Task: estimate the r2SCAN+rVV10 result for Sn3PoSe8 [#166].
Answer: mean Bader basin volume (Sn) 16.9 Å³, mean Bader basin volume (Po) 22.6 Å³ and mean Bader basin volume (Se) 32.1 Å³

Task: estimate the DFT-r2SCAN result for PtCu5 [#12].
Answer: mean Bader basin volume (Pt) 17.7 Å³ and mean Bader basin volume (Cu) 11.1 Å³

Task: estimate the DFT-r2SCAN result for Ni3Ir [#44].
Answer: mean Bader basin volume (Ni) 10.3 Å³ and mean Bader basin volume (Ir) 15.6 Å³

Task: estimate the DFT-r2SCAN result for Ag6Se2ClF [#146].
Answer: mean Bader basin volume (Ag) 18.6 Å³, mean Bader basin volume (Se) 25.3 Å³, mean Bader basin volume (Cl) 25.6 Å³ and mean Bader basin volume (F) 12.7 Å³

Task: estimate the DFT-r2SCAN result for Ti2PtCu [#123].
Answer: mean Bader basin volume (Ti) 10.6 Å³, mean Bader basin volume (Pt) 23.1 Å³ and mean Bader basin volume (Cu) 15.0 Å³

Q: What does DFT-r2SCAN give for Nb3PtN [Cmcm]?
A: The mean Bader basin volume (Nb) is 13.9 Å³, the mean Bader basin volume (Pt) is 22.8 Å³ and the mean Bader basin volume (N) is 10.1 Å³.

Q: What does DFT-r2SCAN give for BaGe2F6 [#15]?
A: The mean Bader basin volume (Ba) is 24.5 Å³, the mean Bader basin volume (Ge) is 22.4 Å³ and the mean Bader basin volume (F) is 15.0 Å³.

Q: What does r2SCAN+rVV10 give for Y3SnTe2 [C2/c]?
A: The mean Bader basin volume (Y) is 17.2 Å³, the mean Bader basin volume (Sn) is 42.5 Å³ and the mean Bader basin volume (Te) is 41.2 Å³.